{"formula": "isolated Se⁰–Re⁰ atom pair", "case": "lowest electronic state found, head-on collision, vs. center-of-mass energy", "xc": "scalar-relativistic CCSD(T)", "remark": "not checked against measurements", "r_min(E = 1000 eV) [angstrom]": 0.676}
{"formula": "AlCl3 adsorbed on GaN(0001), with H on three in four of the top Ga atoms", "case": "molecularly adsorbed at 0.95 per nm²", "xc": "r2SCAN+rVV10", "remark": "partly dissociated, with a bond stretched by over 18%; the slab has an unscreened polarization field; a bond of the surface opens", "net Bader charge of the adsorbate [e]": 0.21, "vacuum level shift ΔE_vac due to adsorption [eV]": 0.16}
{"formula": "isolated Cl⁰–La⁰ atom pair", "case": "lowest-energy state found, ratio of the interatomic potential to the unscreened nuclear repulsion", "xc": "scalar-relativistic r2SCAN", "remark": "not checked against measurements", "screening function φ(0.25 Å)": 0.176, "screening function φ(0.3 Å)": 0.138, "screening function φ(0.35 Å)": 0.109, "screening function φ(0.4 Å)": 0.0871, "screening function φ(0.45 Å)": 0.0712, "screening function φ(0.5 Å)": 0.0590}
{"formula": "cyclo[CCHCHCHCH]* → CHCHCHCHC* on Mo(321)", "xc": "rev-vdW-DF2", "remark": "not checked against measurements", "energy change of the surface reaction, each species adsorbed on its own [eV]": -0.50}
{"formula": "hexagonal La2O3", "sg": "P-3m1", "case": "Al on La's site, charge -1, spin 1/2, about Cs symmetry, nucleus: La with 7 O at 2.35 to 2.70 Å, 6.81 Å from the atom with the most spin", "xc": "HSE", "remark": "hardly checked against measurements for such a metal; the cell is far too small for this state; the orbital term is left out, and may be large; the isotropic part lacks core polarization", "¹³⁹La isotropic hyperfine coupling constant [MHz]": 13.6, "lanthanum-139 axial hyperfine parameter b (with A∥ = a + 2b) [MHz]": -0.26}
{"formula": "Σ7 (111) twist grain boundary in fluorite CoSi2", "xc": "r²SCAN", "remark": "not checked against measurements", "grain-boundary energy γGB [J/m²]": 1.186, "excess volume per unit area [angstrom]": -0.06}
{"formula": "wurtzite AlN with 25% Zn and 8.33% W on the cation sublattice", "case": "zero pressure, single Al32Zn12W4N48 SQS realization, uniform (no nucleation or domain walls) switching through the layered hexagonal structure", "xc": "r²SCAN", "remark": "not checked against measurements; a structure wasn't relaxed in its final electronic state; an electronic state is unsure; a structure has almost no gap, so the k-mesh may be too coarse", "transition-state energy for polarization switching, relative to the initial polar state [meV per formula unit]": 219.6, "energy of the switched state relative to the initial state, with the dopant sites unchanged [meV per formula unit]": 19.8}
{"formula": "amorphous HfO2 with 6.7 OH groups/nm²", "case": "surface O atom (bonded to 2 Hf; accepting an H bond from N; 1.4 Å below the adsorbate-free surface's top heavy atom) beside reacted Zr(NMe2)4 (turned into C8H25N4Zr (with H from the slab, on Hf and O)), adsorbate coverage of 0.84 per nm²", "xc": "r2SCAN on r2SCAN+rVV10 geometries", "remark": "one small patch, and a learned potential made the glass; other products may be lower", "initial-state Bader charge of O (no core hole) [e]": -1.26, "O Bader charge (core-hole state, incl. hole charge) [e]": -0.76}
{"formula": "indium zinc oxide (amorphous, 1 In per 5 Zn)", "case": "Zn atom (bonded to 4 O; 2.74 Å from the defect) at interstitial H (charge +1; as a hydroxyl; nearest metals Zn at 2.4 Å, Zn at 2.4 Å, Zn at 2.6 Å, Zn at 2.7 Å and Zn at 2.7 Å)", "xc": "r²SCAN", "remark": "not checked against measurements; a learned potential made the glass; without the cell's charged background, about 0.2 eV higher per unit of positive charge; with the core hole its sign may differ", "initial-state Zn 1s core-level binding energy shift relative to the Zn average in the defect-free film [eV]": 0.00, "initial-state Zn 1s core-level binding energy shift relative to the same atom in the defect-free structure [eV]": 0.18}
{"formula": "iridium monosilicide", "sg": "Pnma, No. 62", "case": "interstitial N (N(i)) diffusion, along [010], the fastest diffusion direction", "xc": "r2SCAN+rVV10 + harmonic transition-state theory on rescaled r2SCAN geometries and vibrations", "remark": "not checked against measurements; reaching this path from the most stable site may cost more", "log₁₀[D(100 °C)/(m² s⁻¹)]": -22.7, "log₁₀[D(400 °C)/(m² s⁻¹)]": -15.4, "log₁₀[D(800 °C)/(m² s⁻¹)]": -12.0, "apparent activation energy of the diffusion coefficient at 400 °C [eV]": 1.22, "base-10 logarithm of the Arrhenius prefactor for diffusion in m²/s at 400 °C": -6.3}
{"formula": "CH2CHCH2* → CH2CHCH* + H* on Co(0001)", "xc": "r2SCAN+rVV10//rev-vdW-DF2", "remark": "not checked against measurements", "energy change of the surface reaction, each species adsorbed on its own [eV]": 0.09}
{"formula": "amorphous HfO2 MIM capacitor with W(110) electrodes", "case": "W atom (bonded to 1 O at 2.12 Å and 10 W at 2.61 to 3.29 Å; in the electrode's outer plane) in a stack", "xc": "PBEsol ΔSCF on r2SCAN geometries", "remark": "atoms' shifts narrowly missed their lab check; one small model of the interface; the stack has a lower, rebuilt form", "XPS binding energy of W 4f7/2 with respect to the Fermi level, calibrated to a single experimental line [eV]": 31.27, "W 4f BE shift vs. the electrode-interior average [eV]": 0.13, "initial-state contribution to the W 4f core-level shift relative to the mean line inside the electrode [eV]": 0.23, "screening part of the W 4f XPS chemical shift, measured from the mean peak position inside the electrode [eV]": -0.10}
{"formula": "CaCu", "sg": "P21/m", "case": "r2SCAN structure, axes b < a < c", "xc": "HSE06 + Boltzmann transport with a constant mean free path", "remark": "the same calculation in r2SCAN missed its lab check; so anisotropic that a polycrystal's value can lie far from the mean", "apparent carrier conc. n_Hall at 295 K (from magnitude of avg. RH) [×10²² cm⁻³]": 1.67, "Hall-effect mobility at 295 K per nm of carrier mean free path [cm²/(V s)]": 2.08}
{"formula": "bare Si(001)-2×1 surface", "case": "neutral As atom on Si's site, 2.36 nm² slab cell", "xc": "HSE06-D3(BJ)//r2SCAN+rVV10", "remark": "r2SCAN+rVV10 missed its lab check; its electronic state is in doubt", "E(layer 6) − E(layer 9) [eV]": -0.13}
{"formula": "the gas-phase dissociative ionization e⁻ + LaI2(OH) → LaI2 + OH⁺ + 2 e⁻", "xc": "B2GP-PLYP-D3(BJ)//ωB97X-D3(BJ)", "remark": "not checked against measurements", "thermodynamic energy threshold E_thr at 0 K [eV]": 18.27}
{"formula": "reaction Al(CH3CH(CH2)CH3)(CH2CHCH2)* → Al(CH3CH(CH2)CH3)* + CH2CHCH2* on Al/Co-terminated CoAl(110)", "xc": "optB88-vdW//rev-vdW-DF2", "remark": "the same calculation in rev-vdW-DF2 missed its lab check", "energy barrier for the surface reaction from the adsorbed initial state [eV]": 0.15}
{"formula": "atomic Cl adsorbed on Al/Rh-terminated RhAl(110)", "xc": "RPBE//rev-vdW-DF2", "remark": "the same calculation in rev-vdW-DF2 missed its lab check", "binding energy to the surface (negative if bound) [eV]": -3.00, "ΔEf [HCl(g)/H2(g) reference] [eV]": -0.80}
{"formula": "interstitial B in a stack of monoclinic HfO2(001) sandwiched between Ti3AlC(001) electrodes", "case": "at interface 1, within the outer electrode plane, coverage 7.5×10¹³ cm⁻²", "xc": "r²SCAN", "remark": "one site in one model; not checked against measurements", "formation energy at the electrode's Fermi level (against α-rhombohedral B) [eV]": -0.97}
{"formula": "MgO", "sg": "Fm-3m", "case": "Nb on Mg's site, charge +3, no free-carrier scattering", "xc": "HSE06 (partly with r2SCAN force constants) + T-matrix and Boltzmann transport", "remark": "the same calculation in r2SCAN missed its lab check on dopants that give free carriers; the defect's scattering is probably a little low", "lattice thermal conductivity κL (300 K, 1e17 defects/cm³) [W m-1 K-1]": 54.8, "κL at room temperature with 1 × 10¹⁸ defects/cm³ [W m-1 K-1]": 54.5, "lattice thermal conductivity at room temperature for a defect concentration of 1 × 10¹⁹ cm⁻³ [W m-1 K-1]": 51.8, "phonon thermal conductivity at room temperature and a defect density of 1 × 10²⁰ cm⁻³ [W m-1 K-1]": 37.7, "phonon heat conductivity for 1 × 10²¹ defects per cubic centimeter at room temperature [W m-1 K-1]": 17.1}
{"formula": "Cr_Mo defect in a free-standing MoSi2N4 monolayer", "xc": "rev-vdW-DF2", "charge state with the lowest formation energy at midgap EF [e]": 0.00}
{"formula": "the gas-phase ligand exchange MoHCp(CO)3 + AlH3 → MoH2(CO)3 + AlH2Cp", "xc": "ωB97X-D3(BJ)", "length of the reacting Mo–C bond in the first reactant [angstrom]": 2.31, "BO_Mayer(Mo–C) of the reacting bond in reactant 1": 1.96, "q_Hirshfeld(Mo) in the first reactant [e]": 0.30, "internuclear distance of the reacting Al–H bond in the second reactant [angstrom]": 1.59, "Al–H Mayer bond order in the second reactant (reacting bond)": 0.95, "Hirshfeld charge on Al in the second reactant [e]": 0.49}
{"formula": "the gas-phase dissociative ionization e⁻ + NHEt → MeCH=NH + H⁺ + 2 e⁻", "case": "parent molecule: ethylaminyl radical", "xc": "CCSD(T)//ωB97X-D3(BJ)", "remark": "not checked against measurements", "thermodynamic energy threshold E_thr at 0 K [eV]": 14.69}
{"formula": "IGZO", "sg": "P2/m, No. 10", "case": "Va(In), cation-ordered structure, In site coordinated by 6 O, average distance 2.19 Å, total magnetic moment 1 μB for q = -2 and 0 μB for q = -3", "xc": "r²SCAN", "remark": "such barriers missed their lab check, and real ones can be far lower", "classical electron trapping barrier from configuration-coordinate potential energy curves, defect charge -2 before capture [eV]": 0.25}
{"formula": "amorphous HfSiO4", "case": "one H2 molecule, at one cell's lowest site, centred 3.12 Å from the nearest atom of the undisturbed glass, closest contact H to O 2.76 Å", "xc": "r2SCAN on r2SCAN+rVV10 geometries", "remark": "not checked against measurements; a learned potential made the glass", "solution energy (relative to the free gas, negative if bound) [eV]": -0.07}
{"formula": "monoclinic Hf0.5Zr0.5O2, space group P21/c, doped with gadolinium (6.25% of cation sites) and containing 1.56% compensating oxygen vacancies", "case": "in-plane lattice fixed to the polar phase's (001) plane at +2% biaxial strain, most stable orientation of this phase, one Hf15Zr15Gd2O63 special quasirandom structure", "xc": "r2SCAN+rVV10", "Z*(Gd), mean [e]": 3.96, "Z*(Hf), mean [e]": 5.14, "Z*(Zr), mean [e]": 5.23, "Z*(O), mean [e]": -2.60}
{"formula": "gas-phase reaction Ir(Me-amd)(cod) → Ir(Me-amd) + cod", "case": "Me-amd: N,N'-dimethylacetamidinato, cod: 1,5-cyclooctadiene", "xc": "a collision-limit estimate on CCSD(T)//PBE0-D3(BJ)", "remark": "not checked against measurements", "upper bound on log10(k∞/s⁻¹) at 200 °C": -32.7, "upper bound on log10(k∞/s⁻¹) at 300 °C": -23.3, "upper bound on log10(k∞/s⁻¹) at 400 °C": -16.7}
{"formula": "gaseous triisopropoxyborane (B(OiPr)3)", "case": "B atom (bonded to 3 O), isolated gas-phase molecule", "xc": "r2SCAN ΔSCF on r2SCAN+rVV10 geometries", "B 1s binding energy (referenced to the vacuum level, calibrated to one measured line) [eV]": 197.40, "B 1s XPS peak shift in binding energy, referenced to B with 3 bonded Cl neighbours in BCl3 vapour [eV]": -2.58, "initial-state part of BE(B 1s) − BE(1s of B bonded to 3 Cl in BCl3 gas) [eV]": -3.02, "final-state contribution to the B 1s core-level shift relative to B bonded to 3 Cl in gas-phase BCl3 [eV]": 0.44}
{"formula": "isolated Ga⁰–Re⁰ atom pair", "case": "lowest electronic state found, head-on collision, vs. center-of-mass energy", "xc": "scalar-relativistic Hartree-Fock", "remark": "not checked against measurements", "r_min(E = 300 eV) [angstrom]": 0.886, "r_min(E = 1000 eV) [angstrom]": 0.662, "r_min(E = 3000 eV) [angstrom]": 0.4874}
{"formula": "single titanium atom substituted into the tungsten lattice 2.2 Å beneath the (110) face", "xc": "rev-vdW-DF2", "Δz of Ti from the topmost clean-surface atoms (positive outward) [angstrom]": -2.18, "Ti offset from the lattice site [angstrom]": 0.02, "distance from the titanium atom to its nearest tungsten neighbor [angstrom]": 2.70, "net Bader charge of Ti [e]": 1.09, "maximum displacement of the host atoms [angstrom]": 0.03}
{"formula": "interstitial H in amorphous In-Zn oxide (In:Zn = 1:1)", "case": "mean over sites", "xc": "HSE06 (relaxed in HSE06) + transition-state theory with r2SCAN prefactors", "remark": "a learned potential made the glass; not checked against measurements; in r2SCAN it would probably ionise first at some sites; a larger cell would probably lower r2SCAN's barrier at some sites", "log10 rate constant (s⁻¹) at 100 °C for M–H → M′–H transfer over the lowest barrier, q = -1": 2.2, "log10 rate constant (s⁻¹) at 250 °C for M–H → M′–H transfer over the lowest barrier, q = -1": 5.3, "log10 rate constant (s⁻¹) at 400 °C for M–H → M′–H transfer over the lowest barrier, q = -1": 7.0}
{"formula": "alpha-Al2O3", "sg": "R-3c", "case": "Sb on Al's site, net spin 1 μB at charge +1 and 0 μB at charge 0", "xc": "r²SCAN", "remark": "one charge is never the lowest (negative U); such values missed their lab check", "Franck–Condon energy EFC in final charge state +1, from the ground-state geometry of initial charge state 0 [eV]": 1.37, "S (q = +1, from the q = 0 geometry)": 25, "effective mode energy in charge state +1, one-dimensional +1/0 configuration coordinate [meV]": 46, "Franck–Condon energy EFC in final charge state 0, from the ground-state geometry of initial charge state +1 [eV]": 1.50, "S (q = 0, from the q = +1 geometry)": 27, "effective mode energy in charge state 0, one-dimensional +1/0 configuration coordinate [meV]": 47}
{"formula": "titanium nitride", "sg": "Fm-3m, No. 225", "case": "(001)[100] shear loading, all other σij = 0", "xc": "RPBE", "shear stress based on instantaneous area at a shear strain γ of 21% [GPa]": 30.5, "shear stress based on instantaneous area at a shear strain γ of 24.5% [GPa]": 33.3, "shear stress based on instantaneous area at a shear strain γ of 28% [GPa]": 34.0, "shear stress based on instantaneous area at a shear strain γ of 29.8% [GPa]": 33.6, "shear stress based on instantaneous area at a shear strain γ of 31.5% [GPa]": 32.3}